crystal  space group  case  method  remark  result
H-terminated Si0.5Ge0.5(001)-(2×1) apart from the reaction site  -  reaction Ge2H6(g) → GeH3* + GeH3* (dissociative adsorption) at the two atoms of one dimer (bare Si and bare Si), 2.46 nm² slab cell  ωB97M-V//r2SCAN+rVV10  not checked against measurements; one random arrangement of the alloy  precursor-state adsorption energy before reaction (negative = bound) -0.63 eV; energy of the product relative to the separated reactants -2.77 eV
charge-compensated Ca-doped tetragonal HfO2 (P42/nmc) with Ca on 3.12% of cation sites and vacancies on 1.56% of O sites  -  -2% biaxial strain relative to the polar phase's (001) plane, lowest-energy orientation for this phase, one Hf31CaO63 SQS cell  LDA  the same calculation in r2SCAN+rVV10 missed its lab check  ΔE relative to the polar Pca2_1 film 39.4 meV per formula unit
baddeleyite (ZrO2)  -  vacant oxygen site complexed with a silicon substitutional on zirconium, minimum-energy configuration at every charge state  r2SCAN  its two charges lie on unlike sites or axes; not checked against measurements  E(0/+2) - E_VBM 3.32 eV; pressure coefficient of ε(+2/0) − EV 16 meV/GPa; d(EC − ET)/dp, +2/0 level -15 meV/GPa
amorphous Ga-Zn oxide (Ga:Zn = 1:5)  -  O vacancy holding one H (charge 0; as H on metal; the missing O was bonded to 4 Zn; nearest metals Zn at 1.7 Å, Zn at 2.1 Å, Zn at 2.2 Å, Zn at 2.7 Å and Ga at 3.2 Å)  HSE06 on r2SCAN geometries  not checked against measurements; a learned potential made the glass; it may ionize in a larger cell; this form is never the stable one in HSE06  standard deviation of the full EPR spectrum due to In, Ga and H hyperfine splittings 2.7 mT; rms EPR linewidth ΔB_rms (whole pattern, In, Ga and H hyperfine structure, top-contributing nucleus left out) 1.6 mT; spin-density participation ratio normalised to a cell of about 150 atoms 0.047
Ni3InN  Pm-3m  r2SCAN structure  HSE06 + Boltzmann transport with a constant mean free path  not checked against measurements  transverse ordinary magnetoresistance Δρ/ρ0 (three-axis mean, B × mean free path = 100 T·nm) 0.86 %; transverse ordinary magnetoresistance Δρ/ρ0 (three-axis mean, B × mean free path = 1000 T·nm) 54 %; orbital LMR at B × MFP = 100 T nm (mean of three axes) 0.32 %; orbital LMR at B × MFP = 1000 T nm (mean of three axes) 5.1 %
Ru(0001) surface carrying 5.3 adsorbed hydrogen atoms per nm², with no termination before adsorption  -  reaction 1/2 H2(g) → H(surface), lateral cell area of 0.76 nm²  r2SCAN+rVV10  this method missed its lab check  ΔEr averaged over coverage from 0 to this value -0.71 eV; average ΔE of reaction over the coverage range from 4.0 per nm² to the present coverage -0.68 eV
In3AlAs4  P-43m  P on Al's site, an ordered alloy  HSE06  -  shortest P–As separation, defect charge +2 2.37 Å; P off-site displacement, q = +2 0.01 Å; shortest P–As separation, defect charge 0 2.36 Å; P off-site displacement, q = 0 1.38 Å
gas-phase reaction AuCl(PMe3) → AuCl + PMe3  -  -  PBE0-D3(BJ)  -  r(Au-P), leaving ligand, reactant geometry 2.222 Å; Σ(Wiberg-Mayer bond orders) to the leaving ligand 0.64; relaxed force constant of the dissociating bond 239 N/m; QTAIM charge of the leaving ligand in the reactant 0.49 e; electronic dissociation energy to unrelaxed fragments 313 kJ/mol